one Cs atom on free-standing monolayer 1H-MoS2 with O substituting both S atoms of one column, relaxed adsorption geometry; r2SCAN+rVV10 (remark: this method missed its lab check); out-of-plane distance from the centre plane of the sheet: 3.91 angstrom